First-principles data

compound & symmetry & case & theory & remark & result \\
\hline
gaseous MoOCl2 & - & name: dichlorooxomolybdenum & CCSD(T)//ωB97X-D3(BJ) & not checked against measurements & vertical ionisation energy (VIE) 9.41 eV; adiabatic ionization energy 9.20 eV; electron affinity at the fixed neutral geometry 2.01 eV; electron affinity E(optimized neutral) − E(optimized anion) 2.15 eV; VDE of the anion 2.19 eV \\
substitutional As on one Al site 1.1 Å below the Al-terminated Al$_{3}$Ta(110) surface & - & - & RPBE on rescaled rev-vdW-DF2 geometries & the same calculation in rev-vdW-DF2 missed its lab check on pure metals & ΔE$_{sub}$ (As from AsH$_{3}$(g) − 3/2 H$_{2}$(g), Al to Al(s)) 0.22 eV; energy change on moving the impurity to this site from an equivalent site 4.0 Å below the surface -0.41 eV \\
reaction C2* → 2 C* on Si-terminated tetragonal WSi2(112) & - & - & RPBE//rev-vdW-DF2 & not checked against measurements; the surface itself rearranges & ΔE of reaction with adsorbates at infinite separation 0.31 eV \\
gas-phase dissociative ionization e⁻ + FeCp(SiH3)(CO)2 → Fe(SiH3)(CO)2⁺ + Cp + 2 e⁻ & - & - & PBE0-D3(BJ)//ωB97X-D3(BJ) & not checked against measurements; the double hybrid and the other functionals disagree & 0 K thermochemical threshold energy 11.23 eV \\
TiN(100) (clean surface) & - & reaction Ru(chd)(CO)3 → C9H7O3Ru* + H* (by C-H scission, on the surface's metal atoms; Ru(chd)(CO)3 = tricarbonyl(1,3-cyclohexadiene)ruthenium) at a full inhibitor layer of acetic acid (bound by AcOH → C2H3O2* + ½ H2; 5.6 per nm²), surface cell area 1.78 nm² & rev-vdW-DF2//r2SCAN+rVV10 & not checked against measurements; from a constrained structure, not a true saddle & ΔE‡ relative to the separated reactants 3.79 eV; shift of the transition-state energy by the inhibitor, inhibited less uninhibited surface, each at its best site 3.65 eV \\
polar Pca2₁ Hf$_{0.5}$Zr$_{0.5}$O$_{2}$ with cation-site La and anion-site F fractions of 12.5% and 6.25% respectively & - & zero external stress, single Hf$_{14}$Zr$_{14}$La$_{4}$O$_{60}$F$_{4}$ SQS cell, concerted ferroelectric switching via tetragonal geometry & r2SCAN+rVV10 & this method missed its lab check; the tetragonal structure is distorted; real films switch at far lower fields & intrinsic E$_{c}$ from the steepest slope of the path (forward) 12.0 MV/cm; intrinsic coercive field for backward switching, from the steepest slope of the energy path 6.0 MV/cm \\
H-terminated 4H-SiC(000$\bar{1}$) & - & neutral S atom on C's site, cell area 0.98 nm² & r2SCAN+rVV10 & includes a rearrangement of the surface & Hirshfeld charge of the S atom (in the third atomic layer) 0.07 e \\
monoclinic HfO$_{2}$ & - & P on the Hf site (P$_\text{Hf}$), spin state with total moment 1 μB for defect charge 0 and 0 μB for defect charge -1 & DD-r2SCAN & one charge is never the lowest (negative U); such barriers missed their lab check, and real ones can be far lower & classical electron-capture energy barrier from the crossing of the configuration-coordinate curves, initial charge 0 0.63 eV; activation barrier for capture of an electron at charge 0, Marcus model 0.68 eV \\
gas-phase reaction HfCp2Cl2 + HOSiH2OSiH2OH → Hf(OSiH2OSiH2OH)Cp2Cl + HCl & - & path: proton relay through the neighboring OH; second reactant: a molecular model of a pair of neighbouring silanols; surface modeled: silica & PBE0-D3(BJ)//ωB97X-D3(BJ) & not checked against measurements; the direct proton transfer may be lower & 298 K activation enthalpy for the singlet channel measured from the separated-reactant asymptote 4.6 kJ/mol \\
CSi & F$\bar{4}$3m & substitutional B on the Si sublattice at an anti-phase boundary on (110), after a lateral shift from the ideal structure, charge state -1 & PBEsol on r2SCAN geometries & not checked against measurements; the reference site may not be converged & ΔE$_{seg}$ (site adjacent to the fault plane, nearest position, negative = segregation favored) -0.617 eV \\
a-InGaZnO (In:Ga:Zn = 1:3:6) & - & Zn atom (bonded to 4 O at 1.98 to 2.09 Å), quenched structure 2, no defects & HSE06 on r2SCAN geometries & such values missed their lab check; a learned potential made the glass & ⁶⁷Zn quadrupolar coupling constant C_Q 28.4 MHz \\
pristine NiAl (110) facet & - & C atom (bonded to 3 H and C; one of 2 alike) of intact adsorbed acetone, surface concentration Γ = 1.08 nm⁻² & r2SCAN ΔSCF on r2SCAN+rVV10 geometries & its lab check passed, but had no case like this & C 1s BE (vs. E$_{F}$, one-point calibration to experiment) 284.21 eV \\
tetragonal rutile O$_{2}$Sn & - & Fe on the Sn site (Fe$_\text{Sn}$), charge 0, spin 2, about D2h symmetry, nucleus: Sn with 6 O at 2.05 to 2.11 Å, 3.16 Å from the atom with the most spin, mean of 2 alike & HSE06 & the isotropic part lacks core polarization & smallest-magnitude principal value of the ¹¹⁹Sn hyperfine tensor -59.0 MHz; intermediate-magnitude principal value of the ¹¹⁹Sn hyperfine tensor -59.1 MHz; principal ¹¹⁹Sn hyperfine coupling constant of largest magnitude -66.9 MHz \\
SiH4 adsorbed on fluorinated monoclinic ZrO2(-111), with 18.0 F per nm² & - & coverage 0.75 per nm², intact & RPA+rSE@PBEsol//r2SCAN+rVV10 & not checked against measurements; the surface is metastable, as it has a lower form & adsorption energy (negative if bound) -0.31 eV \\
HF$_{2}$⁻-mediated Ge–Si bond scission in the SiGe model cluster GeH$_{2}$(SiH$_{3}$)-SiH$_{3}$ in water & - & 3 additional explicit water molecules, 1 M etchant, direct pathway without adduct formation & r2SCAN-D4/SMD//B3LYP-D4 & this method missed its lab check; ωB97M-V's barriers for Ge and SiGe are far above those from measured etch rates & overall free-energy barrier ΔG‡ (25 °C, largest climb from the reactants or any earlier minimum) 157.7 kJ/mol; lg(k/s⁻¹) per bond from Eyring theory at 25 °C and c(etchant) = 1 mol/L -14.8 \\
amorphous indium zinc oxide with an atomic In:Zn ratio of 1:5 & - & Zn atom (bonded to 4 O; 3.07 Å from the defect) at an O vacancy holding one H (charge +1; as H on metal; the missing O was bonded to 1 In and 3 Zn; nearest metals Zn at 1.9 Å, Zn at 2.0 Å, In at 2.4 Å, Zn at 2.8 Å and Zn at 3.1 Å) & LAK on r2SCAN geometries & such values missed their lab check; a learned potential made the glass & ⁶⁷Zn quadrupolar coupling constant C_Q 19.7 MHz \\
gas-phase bond fission of ClO$_{2}$F yielding ClOF + O & - & - & CCSD(T)//ωB97X-D3(BJ) & not checked against measurements & bond dissociation energy (BDE) at 0 K 2.99 eV \\
MoF$_{4}$ on the Mo/Si-terminated (110) surface of tetragonal MoSi$_{2}$ & - & - & RPBE//rev-vdW-DF2 & the same calculation in rev-vdW-DF2 missed its lab check & adsorption energy E$_{ads}$ (negative = bound) -2.60 eV; reaction energy of formation from solid molybdenum, gaseous HF and gaseous H$_{2}$ -2.63 eV \\
gas-phase bond fission of CuCl(NH$_{2}$) yielding Cu(NH$_{2}$) + Cl & - & - & CCSD(T)//ωB97X-D3(BJ) & not checked against measurements & bond dissociation energy (BDE) at 0 K 3.40 eV \\
gas-phase reaction SiCl3(CH2CH2CH3) + Si(NH2)(OSiH3)3 → Si(OSiH3)3(NHSiCl2(CH2CH2CH3)) + HCl & - & second reactant: a molecular model of an amino group on oxide; surface modeled: silicon oxynitride & ωB97X-D3(BJ) & - & singlet TS entropy relative to isolated reactants (T = 298 K, p = 1 bar) -243.8 J/(mol K); zero-point energy of the singlet transition state relative to the separated reactants 14.0 kJ/mol \\
am-InGaZnO$_{4}$ & - & In atom (bonded to 5 O; 3.91 Å from the defect) at interstitial H (charge -1; as a hydroxyl; nearest metals Zn at 2.2 Å, Ga at 2.2 Å, Ga at 2.6 Å, Zn at 2.8 Å and In at 3.1 Å) & r2SCAN & not checked against measurements; a learned potential made the glass; metals trap two of the electrons, and in HSE06 such forms are almost never as stable as charge +1; includes a lasting rearrangement of the glass; without the cell's charged background, about 0.2 eV higher per unit of positive charge; with the core hole its sign may differ & ΔE$_{B}$(In 1s, initial state) with respect to the pristine-film In average 0.29 eV; In 1s binding energy shift without final-state effects, relative to the same atom in the absence of the defect -0.10 eV \\
SiTi (111) surface & Pnma & outer planes as cut: Si/Ti/Ti/Si at depths of 0.0/0.3/0.5/0.8 Å, axes: 6.5 × 3.6 × 5.0 Å & RPBE//rev-vdW-DF2 & not checked against measurements & surface formation energy 2.04 J/m² \\
Si(100)-(2×1), with one OH and one H on each dimer, and every OH on the same side of the row versus methylated amorphous SiO2 (a model of SiOCH), with 2.8 Si-CH3 and 1.4 OH per nm² & - & initial uptake of bis(ethylcyclopentadienyl)ruthenium after the inhibitor (dimethylamino)trimethylsilane (100 Pa; a layer with a one-molecule gap in each cell wherever it stays, which leaves SiOCH with none), precursor supplied at 10 Pa & transition-state theory on r2SCAN+rVV10 (no better than guessing on published processes) & this method missed its lab check on sticking probabilities; first steps on ideal surfaces, not a film's selectivity; one patch of a glass that a learned potential made; the limits are for a further step that takes 1 s or no time; the slab may have a lower form; this approach missed its lab check on selectivity; uptake on SiOCH may be too high & lower limit of log10 of the uptake rate on hydroxylated Si over that on SiOCH (150 °C) -20.3; upper limit of log10 of the uptake rate on hydroxylated Si over that on SiOCH (150 °C) -16.4 \\
NbN & P-6m2 & Si on N's site & r2SCAN & not checked against measurements & solution energy of Si relative to bulk Si and N$_{2}$ 5.88 eV \\
Cl/Mo(100) with 10.1 Cl atoms nm⁻² adsorbed on the originally clean surface & - & reaction HCl(g) → Cl(surface) + 1/2 H2(g), 0.79 nm² supercell & RPBE//r2SCAN+rVV10 & r2SCAN+rVV10 missed its lab check; r2SCAN+rVV10's magnetism here may be an artefact & mean energy change of the reaction on going from zero to this coverage -1.38 eV \\
gas-phase bond fission of GeOCl yielding GeCl + O & - & - & PBE0-D3(BJ)//ωB97X-D3(BJ) & not checked against measurements & bond dissociation energy (BDE) at 0 K 3.98 eV \\
amorphous In-Zn oxide (In:Zn = 1:3) & - & In atom (neighbours O at 2.03, 2.08, 2.09 and 2.11 Å; nearest metal Zn at 2.98 Å; 2.65 Å from the defect) at interstitial H (charge 0; as H on metal; nearest metals Zn at 1.7 Å, Zn at 1.9 Å, In at 2.1 Å, In at 2.7 Å and Zn at 3.1 Å) & HSE06 on r2SCAN geometries & a learned potential made the glass; the structure isn't a minimum in HSE06; this method's Ga and In couplings were 30 to 70% too small in two measured radicals; the isotropic part lacks core polarization; this form is never the stable one in HSE06 & isotropic hyperfine interaction with the indium-115 nucleus -57.8 MHz; ¹¹⁵In HFCC (smallest-magnitude principal component) -55.9 MHz; principal hyperfine parameter A$_{ii}$ of ¹¹⁵In (second largest in magnitude) -57.8 MHz; strongest principal hyperfine coupling to the indium-115 nucleus -59.6 MHz \\
the gas-phase reaction Se(NEt2)2 → SeH(NEt2) + EtN=CHMe & - & - & PBE0-D3(BJ) & not checked against measurements & ΔH‡_298K for a single step 187.1 kJ/mol; ΔS^‡ for one step at 298 K, 1 bar 9 J/(mol K) \\
perovskite-structured SrTiO$_{3}$ & - & P1 structure, (110) film constrained to the SrMoO$_{3}$ lattice & r2SCAN+rVV10 & not checked against measurements; its symmetry isn't settled & effective number of neighbours coordinating titanium 5.7; maximum atomic displacement of Ti relative to its ideal position 0.13 angstrom; maximum atomic displacement of O relative to its ideal position 0.14 angstrom \\
Rh2Si & Pnma & stoichiometric crystal & r2SCAN + transition-state theory with r2SCAN vibrations & this method missed its lab check on diffusion in compounds; a lower path may exist & activation energy for net-transport (not tracer) diffusion of Rh along the b axis at 300 °C 2.34 eV; log₁₀ of the b-axis Rh diffusivity for net mass transport (not the tracer diffusivity) in cm²/s at 100 °C -33.0; log₁₀ of the b-axis Rh diffusivity for net mass transport (not the tracer diffusivity) in cm²/s at 300 °C -22.0; log₁₀ of the b-axis Rh diffusivity for net mass transport (not the tracer diffusivity) in cm²/s at 400 °C -19.0; pre-exponential factor of the net-transport (non-tracer) diffusion coefficient of Rh along the b axis 0.03 cm²/s; V$_{a}$ of D_Rh parallel to the b-axis (net-transport diffusivity, not tracer) 0.70 atomic volumes \\
amorphous In-Ga-Zn oxide (In:Ga:Zn = 2:1:1) & - & Zn atom (bonded to 4 O; 3.88 Å from the defect) at an O vacancy (charge +2; the missing O was bonded to 1 In, 2 Ga and 1 Zn; nearest metals Ga at 2.1 Å, Ga at 2.2 Å, In at 2.7 Å, Ga at 3.0 Å and Zn at 3.1 Å) & r2SCAN & not checked against measurements; a learned potential made the glass; includes a lasting rearrangement of the glass; without the cell's charged background, about 0.2 eV higher per unit of positive charge; with the core hole its sign may differ & ΔE$_{B}$(Zn 1s, initial state) with respect to the pristine-film Zn average -0.09 eV; Zn 1s binding energy shift without final-state effects, relative to the same atom in the absence of the defect 0.08 eV \\
clean TiSi$_{2}$(001) with the C54 structure & - & reaction Mo(CO)6 → Mo(CO)5* + CO* (with further changes of bonds), surface cell area 1.57 nm² & RPBE//r2SCAN+rVV10 & r2SCAN+rVV10 missed its lab check on barriers; other bonds change too; the slab has a lower form & ΔE‡ relative to the separated reactants -0.29 eV \\